Simulation summary

HISS predicts that Zr6Mn7 (R-3m) has a density of states within about 0.4 eV of the Fermi level of 0.530 states/eV per atom.

HSE gives the (110) facet of tetragonal HfZr2NbN4 (No. 123) (11.2 Å film) (remark: doubtful: it includes the strain energy of another functional's geometry) a surface energy of 1.45 J/m2.

r2SCAN+SOC gives Zr substituting for Ca in tetragonal CaFeCoC2 (No. 119) (1 in 5) a density of states within about 0.4 eV of the Fermi level of 0.417 states/eV per atom.

r2SCAN+D3(BJ)-ATM predicts that CdZnSiO4 (Cm) has a calculated widest gap near the Fermi level of 1.876 eV and a calculated gap between filled and empty levels of 1.876 eV.

r2SCAN+D3(BJ) gives InBSb2 (P3m1) a density of states within about 0.2 eV of the Fermi level of 0.203 states/eV per atom and a mean Fermi velocity of 4.394 10⁵ m/s.

r²SCAN predicts that Ag2AlBS4 (C2) has an onset of strong absorption (10 per μm) of 3.473 eV, a reflectance at 589 nm of 20.58 %, a refractive index at 589 nm of 2.660, an extinction coefficient at 589 nm of 0.000, a refractive index at 193 nm of 2.400 and an extinction coefficient at 193 nm of 1.429.

EAM (force field) predicts that monoclinic Ta2WMo8 (No. 12) has a volume of 16.0 Å³/atom.

r²SCAN predicts that the (001) facet of orthorhombic ScZr2P (No. 63) (12.5 Å film) has a mean distance to the nearest neighbour of 2.668 Å, a distance between the film's outermost nuclei of 11.57 Å and a shortest distance between two atoms of 2.584 Å.

GGA-PBEsol predicts that monoclinic GaScAlN2P (No. 8) (remark: doubtful) has a hole mass (harmonic mean over directions) of 0.476 m_e.

GGA-PBEsol gives the (010) facet of monoclinic CdPbAsP (No. 9) (12.9 Å film) a surface energy of 0.52 J/m2.

HSE03 predicts that the (010) facet of monoclinic IrIn (No. 12) (8.9 Å film) has a density of states within about 0.2 eV of the Fermi level of 0.555 states/eV per atom.

r²SCAN predicts that tetragonal Ir2ZnAl (No. 123) has a volume of 13.4 Å³/atom.

MVS gives the (11-20) facet of rhombohedral Cs5CuSb2 (No. 166) (9.5 Å film) an ionization energy of 2.01 eV.

r2SCAN+rVV10 predicts that tetragonal Ta8Pb (No. 139) has a volume of 18.5 Å³/atom.

r2SCAN+rVV10 gives the (100) facet of tetragonal SrAl2Te4 (No. 125) (12.3 Å film) an ionization energy of 5.82 eV.

PET-MAD-S 1.6 (machine-learned potential) gives monoclinic SrRhBi (No. 11) an energy of formation of -0.58 eV/atom.

HSEsol predicts that Zr substituting for Ti in tetragonal HfTiTaPd (No. 99) (1 in 8) has a density of states within about 0.4 eV of the Fermi level of 0.698 states/eV per atom.

OFR2 gives a neutral Ti vacancy (site 1 of 3) in Ti5Pt5Ge2Si3 (Imm2) (30-atom cell, from the pure elements) (remark: doubtful: it includes the strain energy of another functional's geometry) a defect formation energy of 4.61 eV.

r²SCAN predicts that Rh substituting for Ge in chalcopyrite ZnGeP2 (1 in 10) has a net spin moment of the cell of 0.996 μB and a largest spin moment on one atom of 0.339 μB.

HSE gives the (11-20) facet of trigonal YScAu2Ge2 (No. 156) (6.5 Å film) a work function of 4.31 eV.

HSE gives orthorhombic Hf2CrN3 (No. 71) (remark: doubtful: it includes the strain energy of another functional's geometry) an energy of formation of -1.39 eV/atom.

GGA-PBEsol predicts that a neutral As-site vacancy (site 1 of 2) in orthorhombic Ga5NAs4 (No. 44) (30-atom cell) has a density of states within about 0.4 eV of the Fermi level of 0.211 states/eV per atom.

PET-OMat-S (machine-learned potential) gives Ag12In2Sn (I4/m) an elastic constant C44 of 34.39 GPa, a highest zone-centre vibration of the computed cell of 133.2 cm⁻¹, an energy of mixing from Ag4In and Ag4Sn in the I4/m structure of 2.002 meV/atom, a Poisson's ratio (Hill average) of 0.400, a longitudinal speed of sound in a polycrystal of 3.282 km/s and a transverse speed of sound in a polycrystal of 1.339 km/s.

HSE gives the (100) facet of tetragonal SrMgIn3 (No. 119) (7.0 Å film) (remark: doubtful) a density of states within about 0.2 eV of the Fermi level of 0.549 states/eV per atom.

GGA-PBEsol gives a neutral Sb vacancy (next to 2 Al and 4 In) in In3AlSb4 (P-1) (32-atom cell, from the pure elements) a defect formation energy of 0.65 eV.

BLYP predicts that a neutral Al-site vacancy (site 3 of 4) in monoclinic In2Al2N3As (No. 6) (32-atom cell) (remark: doubtful) has a density of states within about 0.4 eV of the Fermi level of 0.194 states/eV per atom.

r²SCAN gives Pt4NiGa (Cmmm) a lattice constant a of 3.933 Å, a lattice constant b of 11.17 Å, a lattice constant c of 3.903 Å, a density of 17.60 g/cm³, a mean distance to the nearest neighbour of 2.622 Å and a shortest distance between two atoms of 2.618 Å.

HSE gives a neutral Ge-site vacancy (4-fold site) in tetragonal Sr2Pt4NiGe3 (No. 115) (30-atom cell, from the pure elements) (remark: doubtful: it includes the strain energy of another functional's geometry) a defect formation energy of 1.93 eV.

r2SCAN+D3(BJ) gives the (001) surface of TiPdSi (Pnma) (7.4 Å film) a surface energy of 2.79 J/m2.

DFT-LDA gives the (0001) facet of trigonal Ru2Rh (No. 164) (12.8 Å film) (remark: doubtful: it includes the strain energy of another functional's geometry) a surface energy of 2.60 J/m2.

HSE predicts that the (111) surface of Sr2RuH6 (Fm-3m) (13.0 Å film) has a surface energy of 0.49 J/m2.

r²SCAN gives a neutral Nb vacancy (site 2 of 2) in HfNb2TiO8 (Pmm2) (24-atom cell) a density of states within about 0.4 eV of the Fermi level of 0.474 states/eV per atom.